* CuAu7 [C2/m, #12]: r2SCAN calculated band gap 0.00 eV
* BaSb2O6 [P6_3/mcm, #193]: DD-r2SCANH with spin-orbit coupling calculated band gap 6.33 eV
* NaBeAs [P4/nmm, #129]: an optimally tuned hybrid with spin-orbit coupling calculated band gap 2.14 eV
* RbVN2 [I-42d]: HSE06 calculated band gap 1.39 eV